First-principles data

clean, OH-free siloxane surface of α-quartz SiO2(0001), reaction H2 → H* + H* (dissociative adsorption), simulation cell of area 1.44 nm²; HSE06-D3(BJ)//r2SCAN+rVV10 (remark: r2SCAN+rVV10 missed its lab check on barriers; another bond may react more easily; may be largely strain); activation barrier (from the adsorbed state): 3.15 eV; transition-state energy (relative to the separated reactants): 3.10 eV; reverse barrier: 0.72 eV
amorphous In-Ga oxide (In:Ga = 2:1), O atom (neighbours Ga at 1.94 Å (which has 5 O), Ga at 2.09 Å (5 O), In at 2.17 Å (6 O), In at 2.22 Å (5 O)), defect-free, quenched sample 1, 1 eV broadening, energy scale calibrated to ZnO's measured peak; r2SCAN with half a core hole (remark: such values missed their lab check; a learned potential made the glass); onset of the O K-edge absorption (where the cross-section reaches 0.25 Mb): 532.49 eV; centroid of the O K-edge absorption (over 528 to 548 eV): 538.99 eV; peak energy of the O K-edge absorption (1st of 3 peaks): 534.4 eV; peak energy of the O K-edge absorption (2nd of 3 peaks): 538.0 eV; peak energy of the O K-edge absorption (3rd of 3 peaks): 541.0 eV
initially bare 4H-SiC(11-20), after adsorbing 7.5 HF per nm², removal of one surface atom as SiF(g), 1.07 nm² cell; r2SCAN+rVV10 (remark: not checked against measurements; an upper bound); removal energy (at the easiest site found, with any ligands taken from the surface): 9.42 eV
monoclinic Ga2O3, sulfur dopant on an oxygen site neighboring a magnesium dopant on a gallium site, charge 0, spin 1/2, on the O site with 3 Ga at a mean 1.91 Å and the Ga site with 6 O at a mean 2.00 Å, about C1 symmetry, nucleus: Ga with 6 O at 1.92 to 2.07 Å, 3.19 Å from the atom with the most spin; DD-PBE0 on HSE06 geometries (remark: this charge is never the stable one; the isotropic part lacks core polarization); isotropic ⁶⁹Ga hyperfine coupling a: -21.9 MHz; axial ⁶⁹Ga hyperfine coupling b (A∥ = a + 2b): -0.41 MHz
amorphous mixed oxide of indium, gallium and zinc in the atomic proportions 1:1:2, H atom (neighbours Ga at 1.55 Å (which has 3 O), Zn at 2.01 Å (4 O); nearest O at 2.41 and 2.74 Å) at an O vacancy holding one H (charge 0; as H on metal; the missing O was bonded to 2 Ga and 1 Zn; nearest metals Ga at 1.5 Å, Zn at 2.0 Å, In at 3.0 Å, Zn at 3.2 Å and Zn at 3.3 Å); LAK on r2SCAN geometries (remark: not checked against measurements; a learned potential made the glass; this form is never the stable one in HSE06); isotropic ¹H hyperfine coupling: 14.6 MHz; principal ¹H hyperfine value (smallest in size): 13.1 MHz; principal ¹H hyperfine value (middle in size): 13.4 MHz; principal ¹H hyperfine value (largest in size): 17.4 MHz
the aqueous cleavage of the Ge-O bond of Ge(OH)3-OGe(OH)3 (a cluster model of GeO2) by OH⁻, 2 further explicit waters, etchant at 1 mol/L, associative path; LC-ωPBE-D3(BJ)/SMD//B3LYP-D4 (remark: this method missed its lab check); Gibbs energy of the reactant complex relative to the separated reactants (25 °C): -30.3 kJ/mol; Gibbs energy of the first transition state relative to the separated reactants (Ge-O forms and H transfer, 25 °C): -11.3 kJ/mol; Gibbs energy of the intermediate relative to the separated reactants (adduct, 25 °C): -34.4 kJ/mol; Gibbs energy of the second transition state relative to the separated reactants (Ge-O breaks, 25 °C): -2.4 kJ/mol; Gibbs energy of the product complex relative to the separated reactants (25 °C): -21.8 kJ/mol
gaseous CH2, name: methylene; binary-encounter-Bethe (BEB) theory on G0W0 levels//ωB97X-D3(BJ) (remark: this method missed its lab check); peak total electron-impact ionization cross section: 2.90 Å²
amorphous In-Ga-O with In:Ga = 1:1, O atom (bonded to 1 In and 3 Ga; to 1 In and 2 Ga without the defect; 2.33 Å from the defect) at interstitial H (charge -1; as H on metal; nearest metals Ga at 1.5 Å, Ga at 1.7 Å, Ga at 2.9 Å, In at 3.0 Å and In at 3.3 Å); r2SCAN (remark: such values missed their lab check; a learned potential made the glass; usually not the lowest form at this charge); quadrupole coupling C_Q of ¹⁷O: 5.12 MHz; field-gradient asymmetry η: 0.10
Si(110)–SiO2 interface, Si atom (bonded to 1 H at 1.48 Å, 1 O at 1.76 Å and 2 Si at 2.33 to 2.34 Å; bonded to the added H; 0.9 Å into the Si from the interface) at interstitial H (charge +1; 0.1 Å into the amorphous SiO2 from the interface) in a stack; HSE06 ΔSCF (remark: atoms' shifts narrowly missed their lab check; one small model of the interface; atoms move off their sites; the frozen core made Si's shifts 12% too large in test molecules); core-level Si 2p binding-energy shift (relative to the same atom without the defect): 0.97 eV
bare (0001) face of beta-Si3N4, surface N atom (bonded to 2 Si, and to C of the adsorbate; 0.3 Å below the adsorbate-free surface's top heavy atom) beside intact adsorbed Ru(EtCp)2, areal coverage of 0.67 per square nanometer; r2SCAN+rVV10 (remark: the surface is metastable, as it has a lower form; partly dissociated, with a bond stretched by over 18%); bond length N-Si: 1.73 Å; bond length N-C (to the adsorbate): 1.47 Å
hydroxylated monoclinic ZrO2 (001) facet with 7.5 μ-OH groups per nm², C atom (in C4H10AlO; bonded to 3 H and C; one of 2 alike) of the adsorbed product of the step O-H* + AlMe2(OiPr) → O-AlMe(OiPr)* + CH4, areal coverage of 0.93 per square nanometer; r2SCAN on r2SCAN+rVV10 geometries (remark: the product may have lower forms); Bader charge of C (ground state): -0.04 e; Bader charge of C (with the core hole, counting its charge): -1.09 e; adsorbate's gain of Bader electrons with the core hole (which overstates the charge transfer): 0.11; range of the initial-state C 1s shifts over the like atoms (highest less lowest): 0.19 eV
Pt(CH2CHCH2)* → Pt* + CH2CHCH2* on the Pt(111) surface; rev-vdW-DF2; Pt-C distance in the transition state (breaking bond): 2.51 Å; magnitude of the transition state's imaginary frequency (rigid slab): 116 cm-1; net Bader charge on the adsorbate in the transition state: 0.07 e; zero-point correction to the forward barrier: -0.05 eV
amorphous In-Zn-O with In:Zn = 1:2, Zn atom (bonded to 4 O at 1.95 to 2.01 Å), pristine structure from quench run 6; HSE06 on r2SCAN geometries (remark: such values missed their lab check; a learned potential made the glass; the sign means little, as η is near 1); quadrupole coupling C_Q of ⁶⁷Zn: 6.1 MHz
bixbyite In2O3, magnesium dopant on an indium site neighboring a germanium dopant on an indium site, charge +1, spin 1/2, on the In site with 6 O at a mean 2.18 Å and the In site with 6 O at a mean 2.19 Å, about C1 symmetry, nucleus: In with 6 O at 2.16 to 2.32 Å, 2.32 Å from the atom with the most spin; HSE06 (remark: a lower, rearranged state exists; the isotropic part lacks core polarization); principal ¹¹⁵In hyperfine value (smallest in size): -52.7 MHz; principal ¹¹⁵In hyperfine value (middle in size): -54.1 MHz; principal ¹¹⁵In hyperfine value (largest in size): -59.7 MHz
amorphous Ga-Zn-O with Ga:Zn = 1:1, O atom (bonded to 2 Ga and 1 Zn; 3.90 Å from the defect) at an O vacancy holding one H (charge +1; as H on metal; the missing O was bonded to 2 Ga and 1 Zn; nearest metals Zn at 1.9 Å, Ga at 2.0 Å, Ga at 3.1 Å, Zn at 3.3 Å and Zn at 3.5 Å); r2SCAN (remark: such values missed their lab check; a learned potential made the glass); quadrupole coupling C_Q of ¹⁷O: 4.98 MHz; field-gradient asymmetry η: 0.50
the reaction Ta(CH3)3(NH3)Cl2* → Ta(CH3)3(NH2)Cl2* + H* on N-terminated ε-TaN(10-11); r2SCAN+rVV10//rev-vdW-DF2 (remark: this method puts whole depositions too far uphill; a bond is so stretched that an adsorbate may be little more than its pieces; a pose with a barely broken bond is lower); reaction energy (each species adsorbed separately): -0.57 eV
zinc-blende GaAs (space group F-43m), N on As's site next to S on As's site, charge 0, spin 1/2, about Cs symmetry, nucleus: Ga with 1 N at 2.05 Å and 3 As at 2.48 to 2.51 Å, 3.38 Å from the atom with the most spin; PBEsol on HSE06 geometries (remark: this charge is never the stable one; probably depends on the cell's size; the isotropic part lacks core polarization); isotropic ⁶⁹Ga hyperfine coupling a: 288 MHz; axial ⁶⁹Ga hyperfine coupling b (A∥ = a + 2b): 4.44 MHz
[PbBr(H2O)4]⁺ dissolved in water, roughly square pyramidal, singlet; B3LYP-D4/C-PCM with 12 explicit outer waters; mean bond length from Pb to Br: 2.922 Å; mean bond length from Pb to water: 2.658 Å; number of hydrogen bonds donated to the outer waters: 8; number of hydrogen bonds accepted from the outer waters: 5
zincblende SiGe, sulfur dopant on a silicon site, an ordered alloy, charge +1, spin 1/2, about Td symmetry, nucleus: Ge with 4 Si at 2.40 Å, 6.69 Å from the atom with the most spin, mean of 12 alike; HSE06 (remark: the isotropic part lacks core polarization); isotropic ⁷³Ge hyperfine coupling a: -2.84 MHz; axial ⁷³Ge hyperfine coupling b (A∥ = a + 2b): -0.01 MHz
cubic zinc-blende GaN with 12.5% of the cations substituted by Be and 12.5% by Si, fully relaxed, single Ga36Be6Si6N48 SQS; LDA (remark: not checked against measurements); energy relative to the wurtzite phase: -19.8 meV per formula unit
MgF2(110), reaction Mg* + 2 F* + 2 PEt3(g) → Mg vacancy + MgF2(PEt3)2(g) at a top Mg atom (originally bonded to 5 F), cell area 1.58 nm²; r2SCAN+rVV10 (remark: not checked against measurements); overall reaction energy per atom removed: 4.01 eV
amorphous InGaZnO4, reaction Ga-O + HCl → Ga-Cl + H-O of one molecule with one Ga-O bond, at one 1.87 Å bond picked for a low transition state, with the attacked Ga bonded to 5 O, and the leaving O to 2 Ga and 1 Zn at angles of 115° and 123° to the bond; PBE0-D3(BJ) on r2SCAN+rVV10 geometries (remark: a learned potential made the glass); computed gap of the cell at Γ (before the molecule comes): 3.34 eV
W (space group Pm-3n, #223), Ir_i migration; r2SCAN; Bader charge of Ir (in the lowest state): -1.47 e; magnetic moment of Ir (in the lowest state): 0 μB; relaxation volume (in the lowest state): 23.5 Å³; shortest Ir-W distance (in the lowest state): 2.35 Å
pristine Ta(110), ordered monolayer of C6H6O (R-OH → RO* + ½ H2, R = phenyl), packing density 4.35 molecules/nm², 2 per supercell; optB88-vdW on rev-vdW-DF2 geometries (remark: not checked against measurements; noisy by about 0.05 eV); work function of the uncoated surface: 4.98 eV